Calculated properties

With PBE, we obtain for SbP4TaO10 [Pc] ((010) plane strained biaxially by -0.5%) a strain energy per atom of 0.159 meV/atom and a half-trace of the in-plane stress tensor (compression negative) of -0.288 GPa.
Calculations on ordered CsSn0.5Ge0.5Br3 [P4/m] with r2SCAN yield a directionally averaged hole effective mass (harmonic mean) of 0.047 mₑ.
Calculations on CdZnSiTe4 [Ama2] with PBEsol yield a directionally averaged hole effective mass (harmonic mean) of 0.271 mₑ and a ΔE relative to the I-4 configuration of 8.051 meV/atom.
Calculations on Nb6CN2 [P-3m1] ((0001) plane strained biaxially by -2%) with MACE-MPA-0 (machine-learned potential) yield a strain energy per atom of 13.73 meV/atom and a half-trace of the in-plane stress tensor (compression negative) of -8.017 GPa.
With PBEsol, we obtain for NaCrO2 (sodium chromite) [C2/m] ((001) plane strained biaxially by +3%) a mean atomic volume of 10 A^3/atom.
Calculations on Hg6SeTe5 [P3m1] (strained +1.2% in shear between [1-100] and [0001]) with PBEsol yield a mean NN distance of 2.780 Å, a min. Hg–1NN distance of 2.665 Å and a longest Hg–neighbour distance in the first coordination sphere of 2.833 Å.
With PBEsol, we obtain for BaTe3 [P-421m] a mean atomic volume of 33 A^3/atom.
With WC, we obtain for TiCoAgAl [P4mm] a mean density of states in a window of roughly ±0.2 eV centred on EF of 0.882 states/eV per atom.